Relaxed structures from a DFT study of these cases, among others:
- a bilayer of GaSe-type Ga2SSe (Se-Ga-Ga-S from the bottom) on HfS2 in AbC AbbA stacking; sites lettered from the bottom, anions in capitals, strained to a common lattice
- a bilayer of GaSe-type Ga2SSe (Se-Ga-Ga-S from the bottom) on HfS2 in AbC BccB stacking; sites lettered from the bottom, anions in capitals, strained to a common lattice
- a bilayer of GaSe-type Ga2SSe (Se-Ga-Ga-S from the bottom) on HfS2 midway between AbC AbbA and AbC BccB stacking; sites lettered from the bottom, anions in capitals, strained to a common lattice
- a bilayer of GaSe-type Ga2SSe (Se-Ga-Ga-S from the bottom) on HfS2 in AbC CaaC stacking; sites lettered from the bottom, anions in capitals, strained to a common lattice
- a bilayer of GaSe-type Ga2SSe (Se-Ga-Ga-S from the bottom) on HfS2 sliding from AbC AbbA to AbC BccB stacking; sites lettered from the bottom, anions in capitals, strained to a common lattice
- a bilayer of GaSe-type Ga2SSe (Se-Ga-Ga-S from the bottom) on HfS2 with its upper layer shifted 1/6 of the cell's long diagonal from AbC CaaC stacking; sites lettered from the bottom, anions in capitals, strained to a common lattice
- a bilayer of GaSe-type Ga2SSe (Se-Ga-Ga-S from the bottom) on HfS2 with its upper layer shifted 5/12 of the cell's long diagonal from AbC CaaC stacking; sites lettered from the bottom, anions in capitals, strained to a common lattice
- a bilayer of GaSe-type Ga2SSe (Se-Ga-Ga-S from the bottom) on HfS2 with its upper layer shifted 7/12 of the cell's long diagonal from AbC CaaC stacking; sites lettered from the bottom, anions in capitals, strained to a common lattice

They can include metastable forms, forms that only their symmetry keeps from distorting, and reference structures, such as a clean host or a free molecule. Many lattices were held, and may come from another functional.

A free-standing sheet (1 Hf and 2 S atoms), relaxed in r2SCAN+rVV10:
3
Lattice="3.1575 -1.823 0 3.1575 1.823 0 0 0 17" pbc="T T F"
S 0 0 7.07
Hf 2.105 0 8.5
S 4.21 0 9.93

A free-standing sheet (2 Ga, 1 S and 1 Se atoms), relaxed in r2SCAN+rVV10:
4
Lattice="3.1574 -1.823 0 3.1574 1.823 0 0 0 19" pbc="T T F"
S 0 0 7.156
Ga 2.105 0 8.201
Ga 2.105 0 10.634
Se 0 0 11.844

A free-standing sheet (2 Ga, 1 Hf, 3 S and 1 Se atoms), relaxed in r2SCAN+rVV10:
7
Lattice="3.1575 -1.823 0 3.1575 1.823 0 0 0 25" pbc="T T F"
S 0 0 6.846
Hf 2.105 0 8.275
S 4.21 0 9.705
Se 4.21 0 13.451
Ga 0 0 14.662
Ga 0 0 17.096
S 4.21 0 18.141

A free-standing sheet (2 Ga, 1 Hf, 3 S and 1 Se atoms), relaxed in r2SCAN+rVV10 with the layers' lateral shift held:
7
Lattice="3.1575 -1.823 0 3.1575 1.823 0 0 0 25" pbc="T T F"
S 0.001 0 6.977
Hf 2.107 0 8.406
S 4.207 0 9.836
Se 5.276 0 13.334
Ga 1.061 0 14.544
Ga 1.041 0 16.978
S 5.252 0 18.023

A free-standing sheet (2 Ga, 1 Hf, 3 S and 1 Se atoms), relaxed in r2SCAN+rVV10:
7
Lattice="3.1575 -1.823 0 3.1575 1.823 0 0 0 25" pbc="T T F"
S 0 0 7.131
Hf 2.105 0 8.561
S 4.21 0 9.991
Se 0 0 13.154
Ga 2.105 0 14.364
Ga 2.105 0 16.798
S 0 0 17.842

A free-standing sheet (2 Ga, 1 Hf, 3 S and 1 Se atoms), relaxed in r2SCAN+rVV10 with the layers' lateral shift held:
7
Lattice="3.1575 -1.823 0 3.1575 1.823 0 0 0 25" pbc="T T F"
S 6.314 0 7.105
Hf 2.104 0 8.534
S 4.211 0 9.965
Se 0.52 0 13.191
Ga 2.628 0 14.401
Ga 2.636 0 16.835
S 0.531 0 17.879

A free-standing sheet (2 Ga, 1 Hf, 3 S and 1 Se atoms), relaxed in r2SCAN+rVV10 with the layers' lateral shift held:
7
Lattice="3.1575 -1.823 0 3.1575 1.823 0 0 0 25" pbc="T T F"
S -0.001 0 7.07
Hf 2.106 0 8.499
S 4.21 0 9.929
Se 1.052 0 13.223
Ga 3.158 0 14.433
Ga 3.157 0 16.867
S 1.053 0 17.912

A free-standing sheet (2 Ga, 1 Hf, 3 S and 1 Se atoms), relaxed in r2SCAN+rVV10 with the layers' lateral shift held:
7
Lattice="3.1575 -1.823 0 3.1575 1.823 0 0 0 25" pbc="T T F"
S 0 0 7.076
Hf 2.106 0 8.506
S 4.209 0 9.936
Se 1.583 0 13.212
Ga 3.687 0 14.422
Ga 3.68 0 16.856
S 1.575 0 17.901

A free-standing sheet (2 Ga, 1 Hf, 3 S and 1 Se atoms), relaxed in r2SCAN+rVV10:
7
Lattice="3.1575 -1.823 0 3.1575 1.823 0 0 0 25" pbc="T T F"
S 0 0 7.087
Hf 2.105 0 8.516
S 4.21 0 9.946
Se 2.105 0 13.187
Ga 4.21 0 14.397
Ga 4.21 0 16.831
S 2.105 0 17.876

A free-standing sheet (2 Ga, 1 Hf, 3 S and 1 Se atoms), relaxed in r2SCAN+rVV10 with the layers' lateral shift held:
7
Lattice="3.1575 -1.823 0 3.1575 1.823 0 0 0 25" pbc="T T F"
S 0 0 6.969
Hf 2.102 0 8.398
S 4.213 0 9.827
Se 3.146 0 13.34
Ga 5.254 0 14.551
Ga 5.272 0 16.985
S 3.168 0 18.029

A free-standing sheet (1 Hf and 2 S atoms), relaxed in rev-vdW-DF2:
3
Lattice="3.1648 -1.8272 0 3.1648 1.8272 0 0 0 17" pbc="T T F"
S 0 0 7.063
Hf 2.11 0 8.5
S 4.22 0 9.937

A free-standing sheet (2 Ga, 1 S and 1 Se atoms), relaxed in rev-vdW-DF2:
4
Lattice="3.1648 -1.8272 0 3.1648 1.8272 0 0 0 19" pbc="T T F"
S 0 0 7.121
Ga 2.11 0 8.19
Ga 2.11 0 10.64
Se 0 0 11.879

A free-standing sheet (2 Ga, 1 Hf, 3 S and 1 Se atoms), relaxed in rev-vdW-DF2:
7
Lattice="3.1648 -1.8272 0 3.1648 1.8272 0 0 0 25" pbc="T T F"
S 0 0 6.859
Hf 2.11 0 8.296
S 4.22 0 9.733
Se 4.22 0 13.382
Ga 0 0 14.623
Ga 0 0 17.073
S 4.22 0 18.142

A free-standing sheet (2 Ga, 1 Hf, 3 S and 1 Se atoms), relaxed in rev-vdW-DF2 with the layers' lateral shift held:
7
Lattice="3.1648 -1.8272 0 3.1648 1.8272 0 0 0 25" pbc="T T F"
S 0 0 6.981
Hf 2.113 0 8.418
S 4.217 0 9.856
Se 5.288 0 13.27
Ga 1.064 0 14.511
Ga 1.044 0 16.962
S 5.263 0 18.031

A free-standing sheet (2 Ga, 1 Hf, 3 S and 1 Se atoms), relaxed in rev-vdW-DF2:
7
Lattice="3.1648 -1.8272 0 3.1648 1.8272 0 0 0 25" pbc="T T F"
S 0 0 7.136
Hf 2.11 0 8.573
S 4.22 0 10.013
Se 0 0 13.09
Ga 2.11 0 14.329
Ga 2.11 0 16.781
S 0 0 17.849

A free-standing sheet (2 Ga, 1 Hf, 3 S and 1 Se atoms), relaxed in rev-vdW-DF2 with the layers' lateral shift held:
7
Lattice="3.1648 -1.8272 0 3.1648 1.8272 0 0 0 25" pbc="T T F"
S 6.329 0 7.11
Hf 2.11 0 8.547
S 4.221 0 9.986
Se 0.519 0 13.126
Ga 2.633 0 14.366
Ga 2.644 0 16.817
S 0.534 0 17.886

A free-standing sheet (2 Ga, 1 Hf, 3 S and 1 Se atoms), relaxed in rev-vdW-DF2 with the layers' lateral shift held:
7
Lattice="3.1648 -1.8272 0 3.1648 1.8272 0 0 0 25" pbc="T T F"
S 6.329 0 7.071
Hf 2.111 0 8.507
S 4.22 0 9.946
Se 1.053 0 13.161
Ga 3.165 0 14.402
Ga 3.165 0 16.853
S 1.056 0 17.922

A free-standing sheet (2 Ga, 1 Hf, 3 S and 1 Se atoms), relaxed in rev-vdW-DF2 with the layers' lateral shift held:
7
Lattice="3.1648 -1.8272 0 3.1648 1.8272 0 0 0 25" pbc="T T F"
S 0 0 7.073
Hf 2.112 0 8.509
S 4.218 0 9.948
Se 1.587 0 13.154
Ga 3.697 0 14.395
Ga 3.688 0 16.846
S 1.578 0 17.915

A free-standing sheet (2 Ga, 1 Hf, 3 S and 1 Se atoms), relaxed in rev-vdW-DF2:
7
Lattice="3.1648 -1.8272 0 3.1648 1.8272 0 0 0 25" pbc="T T F"
S 0 0 7.085
Hf 2.11 0 8.522
S 4.22 0 9.96
Se 2.11 0 13.128
Ga 4.22 0 14.369
Ga 4.22 0 16.819
S 2.11 0 17.888

A free-standing sheet (2 Ga, 1 Hf, 3 S and 1 Se atoms), relaxed in rev-vdW-DF2 with the layers' lateral shift held:
7
Lattice="3.1648 -1.8272 0 3.1648 1.8272 0 0 0 25" pbc="T T F"
S 0 0 6.97
Hf 2.106 0 8.407
S 4.223 0 9.844
Se 3.153 0 13.278
Ga 5.266 0 14.52
Ga 5.285 0 16.97
S 3.175 0 18.039

A free-standing sheet (1 Hf and 2 S atoms), relaxed in optB86b-vdW:
3
Lattice="3.159 -1.8239 0 3.159 1.8239 0 0 0 17" pbc="T T F"
S 0 0 7.06
Hf 2.106 0 8.5
S 4.212 0 9.94

A free-standing sheet (2 Ga, 1 S and 1 Se atoms), relaxed in optB86b-vdW:
4
Lattice="3.159 -1.8239 0 3.159 1.8239 0 0 0 19" pbc="T T F"
S 0 0 7.121
Ga 2.106 0 8.192
Ga 2.106 0 10.637
Se 0 0 11.879

A free-standing sheet (2 Ga, 1 Hf, 3 S and 1 Se atoms), relaxed in optB86b-vdW:
7
Lattice="3.159 -1.8239 0 3.159 1.8239 0 0 0 25" pbc="T T F"
S 0 0 6.858
Hf 2.106 0 8.297
S 4.212 0 9.737
Se 4.212 0 13.384
Ga 0 0 14.627
Ga 0 0 17.073
S 4.212 0 18.143

A free-standing sheet (2 Ga, 1 Hf, 3 S and 1 Se atoms), relaxed in optB86b-vdW with the layers' lateral shift held:
7
Lattice="3.159 -1.8239 0 3.159 1.8239 0 0 0 25" pbc="T T F"
S 0 0 6.977
Hf 2.109 0 8.417
S 4.209 0 9.858
Se 5.279 0 13.274
Ga 1.062 0 14.517
Ga 1.041 0 16.964
S 5.253 0 18.035

A free-standing sheet (2 Ga, 1 Hf, 3 S and 1 Se atoms), relaxed in optB86b-vdW:
7
Lattice="3.159 -1.8239 0 3.159 1.8239 0 0 0 25" pbc="T T F"
S 0 0 7.133
Hf 2.106 0 8.572
S 4.212 0 10.015
Se 0 0 13.094
Ga 2.106 0 14.335
Ga 2.106 0 16.782
S 0 0 17.853

A free-standing sheet (2 Ga, 1 Hf, 3 S and 1 Se atoms), relaxed in optB86b-vdW with the layers' lateral shift held:
7
Lattice="3.159 -1.8239 0 3.159 1.8239 0 0 0 25" pbc="T T F"
S 6.317 0 7.103
Hf 2.106 0 8.543
S 4.213 0 9.985
Se 0.519 0 13.133
Ga 2.628 0 14.375
Ga 2.638 0 16.822
S 0.532 0 17.893

A free-standing sheet (2 Ga, 1 Hf, 3 S and 1 Se atoms), relaxed in optB86b-vdW with the layers' lateral shift held:
7
Lattice="3.159 -1.8239 0 3.159 1.8239 0 0 0 25" pbc="T T F"
S 6.317 0 7.069
Hf 2.107 0 8.508
S 4.212 0 9.949
Se 1.051 0 13.165
Ga 3.159 0 14.407
Ga 3.16 0 16.854
S 1.054 0 17.924

A free-standing sheet (2 Ga, 1 Hf, 3 S and 1 Se atoms), relaxed in optB86b-vdW with the layers' lateral shift held:
7
Lattice="3.159 -1.8239 0 3.159 1.8239 0 0 0 25" pbc="T T F"
S 0 0 7.071
Hf 2.108 0 8.51
S 4.211 0 9.952
Se 1.584 0 13.157
Ga 3.69 0 14.4
Ga 3.681 0 16.846
S 1.575 0 17.917

A free-standing sheet (2 Ga, 1 Hf, 3 S and 1 Se atoms), relaxed in optB86b-vdW:
7
Lattice="3.159 -1.8239 0 3.159 1.8239 0 0 0 25" pbc="T T F"
S 0 0 7.081
Hf 2.106 0 8.52
S 4.212 0 9.961
Se 2.106 0 13.133
Ga 4.212 0 14.376
Ga 4.212 0 16.822
S 2.106 0 17.893

A free-standing sheet (2 Ga, 1 Hf, 3 S and 1 Se atoms), relaxed in optB86b-vdW with the layers' lateral shift held:
7
Lattice="3.159 -1.8239 0 3.159 1.8239 0 0 0 25" pbc="T T F"
S 0 0 6.968
Hf 2.103 0 8.407
S 4.215 0 9.848
Se 3.147 0 13.281
Ga 5.256 0 14.525
Ga 5.276 0 16.971
S 3.17 0 18.042

A free-standing sheet (2 Ga, 1 S and 1 Se atoms), relaxed in LDA:
4
Lattice="3.1116 -1.7965 0 3.1116 1.7965 0 0 0 19" pbc="T T F"
S 0 0 7.161
Ga 2.074 0 8.214
Ga 2.074 0 10.619
Se 0 0 11.839

A free-standing sheet (2 Ga, 1 Hf, 3 S and 1 Se atoms), relaxed in LDA:
7
Lattice="3.1116 -1.7965 0 3.1116 1.7965 0 0 0 25" pbc="T T F"
S 0 0 6.955
Hf 2.074 0 8.384
S 4.149 0 9.814
Se 4.149 0 13.376
Ga 0 0 14.599
Ga 0 0 17.005
S 4.149 0 18.058

A free-standing sheet (2 Ga, 1 Hf, 3 S and 1 Se atoms), relaxed in LDA with the layers' lateral shift held:
7
Lattice="3.1116 -1.7965 0 3.1116 1.7965 0 0 0 25" pbc="T T F"
S 0 0 7.085
Hf 2.077 0 8.514
S 4.147 0 9.946
Se 5.196 0 13.259
Ga 1.044 0 14.482
Ga 1.029 0 16.888
S 5.178 0 17.942

A free-standing sheet (2 Ga, 1 Hf, 3 S and 1 Se atoms), relaxed in LDA:
7
Lattice="3.1116 -1.7965 0 3.1116 1.7965 0 0 0 25" pbc="T T F"
S 0 0 7.268
Hf 2.074 0 8.697
S 4.149 0 10.132
Se 0 0 13.06
Ga 2.074 0 14.281
Ga 2.074 0 16.688
S 0 0 17.741

A free-standing sheet (2 Ga, 1 Hf, 3 S and 1 Se atoms), relaxed in LDA with the layers' lateral shift held:
7
Lattice="3.1116 -1.7965 0 3.1116 1.7965 0 0 0 25" pbc="T T F"
S 6.222 0 7.233
Hf 2.074 0 8.662
S 4.15 0 10.096
Se 0.511 0 13.103
Ga 2.589 0 14.325
Ga 2.599 0 16.731
S 0.524 0 17.784

A free-standing sheet (2 Ga, 1 Hf, 3 S and 1 Se atoms), relaxed in LDA with the layers' lateral shift held:
7
Lattice="3.1116 -1.7965 0 3.1116 1.7965 0 0 0 25" pbc="T T F"
S 6.222 0 7.189
Hf 2.076 0 8.617
S 4.149 0 10.05
Se 1.036 0 13.142
Ga 3.112 0 14.364
Ga 3.112 0 16.77
S 1.038 0 17.824

A free-standing sheet (2 Ga, 1 Hf, 3 S and 1 Se atoms), relaxed in LDA with the layers' lateral shift held:
7
Lattice="3.1116 -1.7965 0 3.1116 1.7965 0 0 0 25" pbc="T T F"
S 6.222 0 7.189
Hf 2.076 0 8.617
S 4.148 0 10.05
Se 1.559 0 13.136
Ga 3.633 0 14.359
Ga 3.627 0 16.765
S 1.553 0 17.818

A free-standing sheet (2 Ga, 1 Hf, 3 S and 1 Se atoms), relaxed in LDA:
7
Lattice="3.1116 -1.7965 0 3.1116 1.7965 0 0 0 25" pbc="T T F"
S 0 0 7.198
Hf 2.074 0 8.625
S 4.149 0 10.059
Se 2.074 0 13.113
Ga 4.149 0 14.336
Ga 4.149 0 16.742
S 2.074 0 17.795

A free-standing sheet (2 Ga, 1 Hf, 3 S and 1 Se atoms), relaxed in LDA with the layers' lateral shift held:
7
Lattice="3.1116 -1.7965 0 3.1116 1.7965 0 0 0 25" pbc="T T F"
S 0.001 0 7.074
Hf 2.071 0 8.502
S 4.151 0 9.934
Se 3.103 0 13.268
Ga 5.179 0 14.491
Ga 5.194 0 16.897
S 3.119 0 17.951

A free-standing sheet (2 Ga, 1 Hf, 3 S and 1 Se atoms), relaxed in r2SCAN+rVV10 with the layers' lateral shift held:
7
Lattice="3.1575 -1.823 0 3.1575 1.823 0 0 0 25" pbc="T T F"
S 3.157 1.822 7.029
Hf 2.105 -0.002 8.458
S 4.21 0.003 9.888
Se 1.052 0.443 13.269
Ga 3.159 0.448 14.48
Ga 3.158 0.466 16.914
S 1.052 0.466 17.958
